Calculated properties

Formula & Symmetry & Method & Remark & E$_{form}$ [eV atom⁻¹] \\
\hline
Cu3Co4Ge2 & P-3m1 & DFT-HSE06 & doubtful & -0.03 \\